When an O atom (bonded to 3 In and 1 Ga at 2.02 to 2.29 Å) in a-InGaZnO4 cooled at a rate of 3 × 10¹² K/s (quenched, defect-free, sample ID 8) is calculated with HSE06 on r²SCAN geometries (remark: such values missed their lab check; a learned potential made the glass), the ¹⁷O quadrupole coupling C_Q (eQV_zz/h) is 3.33 MHz.